{"formula": "F on O's site in amorphous InGaZnO4 of low density (5.24 g/cm³)", "case": "at an O site originally bonded to Ga at 1.81 Å, Ga at 1.85 Å, Zn at 2.01 Å", "xc": "HSE", "remark": "a learned potential made the glass; not checked against measurements; one site in one model; may include the glass's own relaxation; the ion has left its site, so it's more like an interstitial near a neutral vacancy", "charge-state transition level (-1/+1) under the CBM [eV]": -0.56}